First-principles data

gallium on the arsenic site near the Al2O3/In0.5Ga0.5As(110) interface, 0.7 Å into the In0.5Ga0.5As from interface 1, the upper (110) face of In0.5Ga0.5As against Al2O3, at a site bonded to 1 Al + 2 Ga + 1 In
functional: HSE06
remark: one site in one model; one charge is only metastable; includes a wider rearrangement of the stack; this method missed its lab check; includes rebonding
vertical level above valence band of In0.5Ga0.5As (charge +2 to +1): 0.76 eV
relaxation energy after the vertical transition (charge +2 to +1): 0.82 eV
mass-weighted displacement ΔQ between the charge states (+2/+1): 9.3 amu^½ Å